| Crystal | Case | Method | Remark | log10 of the uptake rate ratio of Mo(110) to Al2O3 at 150 °C | log10 of the uptake rate ratio of Mo(110) to Al2O3 at 250 °C | log10 of the uptake rate ratio of Mo(110) to Al2O3 at 350 °C |
|---|---|---|---|---|---|---|
| bare Mo(110) versus amorphous Al2O3 with 7.2 OH per nm² | initial uptake of trimethylindium with no inhibitor, precursor at 10 Pa | transition-state theory on rev-vdW-DF2//r²SCAN+rVV10 (no better than guessing on published processes) | this method missed its lab check on sticking probabilities; first steps on ideal surfaces, not a film's selectivity; one patch of a glass that a learned potential made; the slab has a lower form; this approach missed its lab check on selectivity; uptake on Mo(110) may be too high | 0.0 | 0.0 | 0.1 |